Computed values

According to PBEsol, O_i in diamond-cubic Ge (at the measured lattice, charge 0, C1 but nearly C2 symmetry, local vibrational mode: the highest of 2, an asymmetric Ge-O-Ge stretch) has a harmonic mode frequency ω (64-site supercell, Brillouin zone sampled at one point) of 795 1/cm.
According to transition-state theory on HSE06-D3(BJ)//r²SCAN+rVV10, the reaction Hf-O-H* + ZnEt2 → Hf-O-ZnEt* + C2H6 (next cycle's ligand exchange; following O-H* + HfCl4 → O-HfCl3* + HCl and then O-HfCl3* + H2O → O-HfCl2(OH)* + HCl and then O-HfCl2(OH)* + H2O → O-HfCl(OH)2* + HCl and then O-HfCl(OH)2* + H2O → O-Hf(OH)3* + HCl; the grafted Hf is bonded to one O and one OH of the surface) on α-cristobalite SiO2(101) terminated by 4.9 non-geminal single silanol groups per nm² (surface cell area 1.63 nm²) (remark: r2SCAN+rVV10 missed its lab check on barriers) has a log10(rate/s⁻¹) per free site from the gas at 1 Torr, 100 °C of -0.7, a log10(rate/s⁻¹) per free site from the gas at 1 Torr, 200 °C of -0.5, a log10(rate/s⁻¹) per free site from the gas at 1 Torr, 300 °C of -0.3, a log10(rate/s⁻¹) per free site from the gas at 1 Torr, 400 °C of -0.1, a base-10 logarithm of the rate constant (s⁻¹) at 100 °C, with the adsorbed state as the initial state of 2.5 and a base-10 logarithm of the rate constant (s⁻¹) at 200 °C, with the adsorbed state as the initial state of 4.8.
At the r²SCAN+rVV10 level, the etch step CCl4(g) → CCl3 (on 2 Co) + Cl (on 3 Co), where the CCl3 is held only through its Cl, with no bond from its C to the surface (CCl4 breaking its C-Cl bond) on clean Co(0001) (surface unit cell of 0.84 nm²) (remark: not checked against measurements) shows a reactant adsorption energy before reaction (negative means binding) of -0.95 eV.
At the rev-vdW-DF2 level, the step in which adsorbed CH2C(O)CHCHCH and adsorbed O react to give adsorbed CH2C(O)CHCCH and adsorbed OH on Mo(110) (remark: not checked against measurements) shows an energy of reaction with all species adsorbed separately of 0.67 eV.
At the r²SCAN + transition-state theory with a kT/h prefactor level, a regular Si-O bond near the interface of nitrided SiO2 on 4H-SiC(11-20) (0.7 Å into the amorphous SiO2 from interface 1, total charge 0, reaction: Si-O + H2 → Si-H + H-O) (remark: one path at one site in one model; not checked against measurements) shows a log10 of the forward rate constant (s⁻¹) from the ZPE-corrected barrier at 125 °C of -18.5, a log10 of the forward rate constant (s⁻¹) from the ZPE-corrected barrier at 400 °C of -5.5, a log10 k_−1 (k_−1 in s⁻¹, reverse step, ZPE-corrected) at 125 °C of 7.6 and a log10 k_−1 (k_−1 in s⁻¹, reverse step, ZPE-corrected) at 400 °C of 10.0.
At the RPBE on rescaled r²SCAN geometries level, a free-standing 5.01 nm thick (100) film of Cu [Fm-3m] (28 atomic layers) (remark: this method missed its lab check on elements' work functions) shows a WF of 4.31 eV.
At the B2GP-PLYP-D3(BJ)//ωB97X-D3(BJ) level, gaseous Mo(NtBu)Me2 (name: (tert-butylimido)dimethylmolybdenum) (remark: not checked against measurements; spin-contaminated) shows a vertical ionization potential of 7.77 eV.
According to optB88-vdW//rev-vdW-DF2, D023 HfAl3 [I4/mmm] has a heat of formation at 298 K from harmonic phonons of -0.401 eV per atom.
According to ωB97M-V//ωB97X-D3(BJ), gaseous Co(CO)(NO)(PF3) (name: carbonyl(nitrosyl)(trifluorophosphine)cobalt) (remark: spin-contaminated) has an E(cation, optimized) − E(cation, neutral geometry) of -0.69 eV and an E(anion//anion) − E(anion//neutral) of -0.55 eV.
At the DD-RSH-CAM level, interstitial K in ZrO2 [Pca21] (remark: this charge state isn't settled) shows a minimum K–O interatomic distance in charge state -1 of 2.28 Å and a minimum K–O interatomic distance in charge state -3 of 2.37 Å.
At the B2GP-PLYP-D3(BJ)//ωB97X-D3(BJ) level, the gas-phase dissociative electron attachment e⁻ + Se(NH2)(NEtMe) → Se(NH2) + NEtMe⁻ (remark: not checked against measurements) shows a reaction threshold energy from thermochemistry at 0 K of 1.35 eV.
At the r²SCAN ΔSCF level, the H_i–Mg_Ga pair in hexagonal GaN (charge 0, atom: Mg with 4 N at 2.02 to 2.16 Å, part of the defect) (remark: such values missed their lab check, which had only other elements; the frozen core may make Mg's shifts 10 to 20% too large) shows a Mg 2p core-level binding energy shift relative to substitutional Mg on the Ga site in charge state -1 of 1.24 eV, an initial-state Mg 2p binding-energy shift with respect to the Mg_Ga defect with charge -1 of 1.14 eV and a core-hole screening contribution to the Mg 2p binding-energy shift with respect to substitutional Mg_Ga with charge -1 of 0.10 eV.
According to BEEF-vdW on rescaled rev-vdW-DF2 geometries, substitutional Pt at a top-layer Si site of the Si-terminated ZrSi2(021) surface (axes c < a < b) (remark: the same calculation in rev-vdW-DF2 missed its lab check on pure metals) has a formation energy of substitutional Pt on the Si site (referenced to the elemental solids) of -0.13 eV and an E_segr from a like site at 5.6 Å depth to this site (negative if exothermic) of -0.57 eV.
At the harmonic transition-state theory on RPBE//rev-vdW-DF2 level, the surface reaction TaNI2(ads) + H(ads) → TaNI(ads) + HI(ads) on N-terminated ε-TaN(10-11) (remark: only an estimate, as no saddle converged) shows a base-10 logarithm of the per-site forward rate constant in s⁻¹ at 200 °C and unit coverages of -13.0, a base-10 logarithm of the per-site forward rate constant in s⁻¹ at 300 °C and unit coverages of -8.5, a base-10 logarithm of the per-site forward rate constant in s⁻¹ at 400 °C and unit coverages of -5.4 and a 300 °C reverse rate constant per site at unit coverages, log10(k/s⁻¹) of 11.0.
According to r²SCAN + T-matrix and Boltzmann transport, Zr_In in zinc-blende InP ([defect] = 1×10²⁰ cm⁻³, q = +1, ignoring scattering from mobile carriers) (remark: this method missed its lab check on dopants that give free carriers) has a mean phonon-defect scattering rate at 0.5 THz (mass perturbation only) of 0.0022 ns⁻¹, a mean phonon-defect scattering rate at 1 THz (mass perturbation only) of 0.047 ns⁻¹, a mean phonon-defect scattering rate at 1.5 THz (mass perturbation only) of 0.47 ns⁻¹, a mean phonon-defect scattering rate at 2 THz (mass perturbation only) of 3.9 ns⁻¹ and a mean phonon-defect scattering rate at 3 THz (mass perturbation only) of 10 ns⁻¹.
According to r²SCAN+rVV10, the reaction RuCp2 → Ru(C5H5)* + C5H5* (dissociative adsorption) on bare TiN(100) facet (surface cell area 1.16 nm²) (remark: the saddle covers only a later part of the step) has a net charge of the reacting Ti atom from Bader analysis of the transition state of 1.87 e and a net charge of the reacting Ru atom from Bader analysis of the transition state of 0.13 e.